Calculated properties

Within r²SCAN+rVV10, Cs₂OsBrCl₅ (#107) is found to have a density-of-states mass of conduction electrons of 5.6 mₑ, a conduction-band effective DOS at room temperature of 3.4e+20 cm⁻³, a splitting between the lowest CB and the next like-spin CB of 0.01 eV, a hole effective mass of 4.3 mₑ, a hole density-of-states effective mass of 4.1 mₑ and a 300 K effective density of valence-band states N_V of 2e+20 cm⁻³. Within r²SCAN+U, SrCrReO6 (P312) is found to have a density-of-states mass of conduction electrons of 2.3 mₑ, a conduction-band effective DOS at room temperature of 8.6e+19 cm⁻³, a splitting between the lowest CB and the next like-spin CB of 0.13 eV, a hole effective mass of 6.3 mₑ, a hole density-of-states effective mass of 9.0 mₑ and a 300 K effective density of valence-band states N_V of 6.8e+20 cm⁻³. Within r²SCAN+rVV10, C22H20CdN6O10 (P-1) is found to have a density-of-states mass of conduction electrons of 7.1 mₑ, a conduction-band effective DOS at room temperature of 4.7e+20 cm⁻³, an energy difference between the first and second conduction bands of 0.34 eV, a hole effective mass of 2.3 mₑ, a hole density-of-states effective mass of 4.7 mₑ and a 300 K effective density of valence-band states N_V of 2.6e+20 cm⁻³. Within r2SCAN, KMgP₃O₉ (#146) is found to have a density-of-states mass of conduction electrons of 0.56 mₑ, a conduction-band effective DOS at room temperature of 1.1e+19 cm⁻³, an energy difference between the first and second conduction bands of 2.79 eV, a hole effective mass of 21 mₑ, a hole density-of-states effective mass of 28 mₑ and a 300 K effective density of valence-band states N_V of 3.7e+21 cm⁻³. lanthanum silver oxysulfide (#100) was studied in r2SCAN, where its density-of-states mass of conduction electrons equals 0.43 mₑ, its conduction-band effective DOS at room temperature equals 7e+18 cm⁻³, its energy difference between the first and second conduction bands equals 0.66 eV, its hole effective mass equals 0.89 mₑ, its hole density-of-states effective mass equals 1.8 mₑ and its 300 K effective density of valence-band states N_V equals 5.9e+19 cm⁻³. Within r2SCAN, AcZn₃N₃ (#176) is found to have a density-of-states mass of conduction electrons of 0.23 mₑ, a conduction-band effective DOS at room temperature of 2.8e+18 cm⁻³, an energy difference between the first and second conduction bands of 0.97 eV, a hole effective mass of 0.37 mₑ, a hole density-of-states effective mass of 0.58 mₑ and a 300 K effective density of valence-band states N_V of 1.1e+19 cm⁻³. Within r2SCAN, Li2Cu2PuS4 (C2/m) is found to have a density-of-states mass of conduction electrons of 8.0 mₑ, a conduction-band effective DOS at room temperature of 5.7e+20 cm⁻³, a splitting between the lowest CB and the next like-spin CB of 0.05 eV, an opposite-spin CB edge relative to the overall CB minimum of 1.47 eV, a hole effective mass of 1.4 mₑ and a hole density-of-states effective mass of 2.9 mₑ. C₉H₁₁AlO₂S (#2) was studied in r²SCAN+rVV10, where its density-of-states mass of conduction electrons equals 4.0 mₑ, its conduction-band effective DOS at room temperature equals 2e+20 cm⁻³, its energy difference between the first and second conduction bands equals 0.13 eV, its hole effective mass equals 8.9 mₑ, its hole density-of-states effective mass equals 6.6 mₑ and its 300 K effective density of valence-band states N_V equals 4.2e+20 cm⁻³. Within r2SCAN, Rb₄NaCu₃F₁₂ (#139) is found to have a density-of-states mass of conduction electrons of 1.8 mₑ, a conduction-band effective DOS at room temperature of 5.9e+19 cm⁻³, a splitting between the lowest CB and the next like-spin CB of 0.52 eV, a hole effective mass of 0.99 mₑ, a hole density-of-states effective mass of 4.6 mₑ and a 300 K effective density of valence-band states N_V of 2.5e+20 cm⁻³. Within r2SCAN, Ba₂AgPuO₆ (#87) is found to have a density-of-states mass of conduction electrons of 9.0 mₑ, a conduction-band effective DOS at room temperature of 6.8e+20 cm⁻³, a splitting between the lowest CB and the next like-spin CB of 0.00 eV, a hole effective mass of 2.6 mₑ, a hole density-of-states effective mass of 4.1 mₑ and a 300 K effective density of valence-band states N_V of 2.1e+20 cm⁻³. Within r2SCAN, Ti₂Pt₂InBi (#122) is found to have a density-of-states mass of conduction electrons of 2.0 mₑ, a conduction-band effective DOS at room temperature of 7.2e+19 cm⁻³, an energy difference between the first and second conduction bands of 0.00 eV, a hole effective mass of 1.4 mₑ, a hole density-of-states effective mass of 4.0 mₑ and a 300 K effective density of valence-band states N_V of 2e+20 cm⁻³. RbMnPaN₃ (#11) was studied in r2SCAN, where its density-of-states mass of conduction electrons equals 5.1 mₑ, its conduction-band effective DOS at room temperature equals 2.9e+20 cm⁻³, its splitting between the lowest CB and the next like-spin CB equals 0.21 eV, its hole effective mass equals 1.2 mₑ, its hole density-of-states effective mass equals 5.8 mₑ and its 300 K effective density of valence-band states N_V equals 3.5e+20 cm⁻³. Within r2SCAN, BaHg₂F₈ (#5) is found to have a density-of-states mass of conduction electrons of 23 mₑ, a conduction-band effective DOS at room temperature of 2.7e+21 cm⁻³, a splitting between the lowest CB and the next like-spin CB of 0.00 eV, a hole effective mass of 29 mₑ, a hole density-of-states effective mass of 15 mₑ and a 300 K effective density of valence-band states N_V of 1.5e+21 cm⁻³. Sr₂Co(SeO₃)₃ (#2) was studied in r²SCAN+U, where its density-of-states mass of conduction electrons equals 9.4 mₑ, its conduction-band effective DOS at room temperature equals 7.2e+20 cm⁻³, its splitting between the lowest CB and the next like-spin CB equals 0.07 eV, its hole effective mass equals 21 mₑ, its hole density-of-states effective mass equals 7.7 mₑ and its 300 K effective density of valence-band states N_V equals 5.4e+20 cm⁻³. K₅TlBr₆ (#12) was studied in r²SCAN+rVV10, where its density-of-states mass of conduction electrons equals 1.0 mₑ, its conduction-band effective DOS at room temperature equals 2.7e+19 cm⁻³, its energy difference between the first and second conduction bands equals 0.48 eV, its hole effective mass equals 5.4 mₑ, its hole density-of-states effective mass equals 6.0 mₑ and its 300 K effective density of valence-band states N_V equals 3.7e+20 cm⁻³. RbAlP2S7 (C2) was studied in r²SCAN+rVV10, where its density-of-states mass of conduction electrons equals 4.5 mₑ, its conduction-band effective DOS at room temperature equals 2.4e+20 cm⁻³, its energy difference between the first and second conduction bands equals 0.16 eV, its hole effective mass equals 2.7 mₑ, its hole density-of-states effective mass equals 4.5 mₑ and its 300 K effective density of valence-band states N_V equals 2.4e+20 cm⁻³.